Formula; Space group; System; Method; Remark; Result
FeCoMnNi; Pmmm; +1% uniaxial deformation along [100]; DFT-PBEsol; -; "maximum first-shell bond length around cobalt 2.457 Å; average transverse strain -0.337 %"
Co₃Fe; C2/m; +2.4% (001) biaxial strain; DFT-PBEsol; -; "maximum first-shell bond length around cobalt 2.546 Å; strain perpendicular to the (001) plane -2.631 %"
TaRuIrCo; Pmmm; +2.4% uniaxial strain along [010]; DFT-PBE; -; "maximum first-shell bond length around cobalt 2.746 Å; average transverse strain -0.723 %"
Y3Hf3CoHg2; Amm2; -0.8% uniaxial strain along [010]; DFT-PBEsol; -; "maximum first-shell bond length around cobalt 2.946 Å; average transverse strain 0.282 %"
MoCoCu₂; Amm2; +1% uniaxial deformation along [100]; DFT-PBE; -; "maximum first-shell bond length around cobalt 2.662 Å; average transverse strain -0.253 %"
CoNi₇Si₃Ge; Pm; +2.4% uniaxial deformation along [001]; DFT-PBEsol; -; "maximum first-shell bond length around cobalt 2.669 Å; average transverse strain -0.818 %"
Co₂Pt₃Ni; C2/m; -0.5% (001) biaxial strain; DFT-PBEsol; -; "maximum first-shell bond length around cobalt 2.731 Å; strain perpendicular to the (001) plane 0.508 %"
CoAl5; P2/m; +1% biaxial strain in the (001) plane; DFT-PBE; -; "maximum first-shell bond length around cobalt 2.867 Å; strain perpendicular to the (001) plane -0.870 %"
CoAg2Cu; P2/m; -1.6% biaxial strain in the (010) plane; DFT-PBEsol; -; maximum first-shell bond length around cobalt 2.707 Å
CoB (cobalt monoboride); Pnma; -1.2% uniaxial deformation along [010]; DFT-PBE; -; "maximum first-shell bond length around cobalt 2.141 Å; average transverse strain 0.415 %"
CoWP; Pnma; -; DFT-r2SCAN; -; maximum first-shell bond length around cobalt 2.318 Å
SrCo₂O₃; Cmmm; -; DFT-PBE; -; maximum first-shell bond length around cobalt 1.921 Å
Ru₃Ir₂Co; C2/m; -0.5% (100) biaxial strain; DFT-PBEsol; -; "maximum first-shell bond length around cobalt 2.667 Å; strain perpendicular to the (100) plane 0.284 %"
Ru₇Co; Pmmm; +0.8% (001) biaxial strain; DFT-PBE; -; "maximum first-shell bond length around cobalt 2.704 Å; strain perpendicular to the (001) plane -0.431 %"
CrPt₂CoO₄; P-1; +2.4% (010) biaxial strain; DFT-PBEsol; -; "maximum first-shell bond length around cobalt 1.927 Å; strain perpendicular to the (010) plane -2.587 %"
RhPtCo3Al10; Pm; +0.75% biaxial strain in the (001) plane; DFT-PBEsol; -; "maximum first-shell bond length around cobalt 2.696 Å; strain perpendicular to the (001) plane -0.501 %"
Ti₃NbCo₁₂; Cmmm; -; DFT-PBEsol; -; maximum first-shell bond length around cobalt 2.524 Å
MnFe₅Co; Cm; +1% (100) biaxial strain; DFT-PBE; -; "maximum first-shell bond length around cobalt 2.480 Å; strain perpendicular to the (100) plane -0.624 %"
ScZrCo₂In; Cmmm; at 2.5 GPa; DFT (LDA); -; "maximum first-shell bond length around cobalt 2.768 Å; volume strain εV -1.703 %"
Co5Pd2; C2/m; -1.5% biaxial strain in the (100) plane; DFT-PBEsol; -; "maximum first-shell bond length around cobalt 2.706 Å; strain perpendicular to the (100) plane 1.269 %"
W2Co2CS; Pmn21; +1% uniaxial strain along [010]; DFT-PBE; -; "maximum first-shell bond length around cobalt 2.086 Å; average transverse strain -0.804 %"
RuCo₆Ni; Pm; -2.25% uniaxial deformation along [001]; DFT-PBEsol; -; "maximum first-shell bond length around cobalt 2.543 Å; average transverse strain 0.492 %"
TiTaNbCo₉; Amm2; -; DFT-PBE; -; maximum first-shell bond length around cobalt 2.594 Å
Mn₃Co₃Ga₂N₂; Pmmm; -1% (100) biaxial strain; DFT-PBEsol; -; "maximum first-shell bond length around cobalt 1.841 Å; strain perpendicular to the (100) plane 0.558 %"
RuCoPtSi6; Imm2; -0.75% biaxial strain in the (100) plane; DFT-PBE; -; "maximum first-shell bond length around cobalt 2.315 Å; strain perpendicular to the (100) plane 0.741 %"
NaCoO₂ (sodium cobalt oxide); Pmmn; -; DFT-PBE; -; maximum first-shell bond length around cobalt 1.896 Å
Cu₂CoSnS₄ (copper cobalt tin sulphide); Fmm2; +3% uniaxial deformation along [001]; DFT-PBEsol; -; "maximum first-shell bond length around cobalt 2.218 Å; average transverse strain -1.116 %"
CoNiPAs; Pmm2; -; DFT-r2SCAN; -; maximum first-shell bond length around cobalt 2.580 Å
CoFe; Cmmm; -2% (001) biaxial strain; DFT-PBEsol; -; "maximum first-shell bond length around cobalt 2.427 Å; strain perpendicular to the (001) plane 1.422 %"
VCoAg; Imm2; -1.5% (001) biaxial strain; DFT-PBE; doubtful; "maximum first-shell bond length around cobalt 2.364 Å; strain perpendicular to the (001) plane 2.528 %"
Co₂PtNi; C2/m; +1.2% (001) biaxial strain; DFT-PBEsol; -; "maximum first-shell bond length around cobalt 2.624 Å; strain perpendicular to the (001) plane -1.192 %"
Co₂Ag₃Cu; P2/m; at 4.5 GPa; DFT-PBEsol; -; "maximum first-shell bond length around cobalt 2.788 Å; volume strain εV -2.948 %"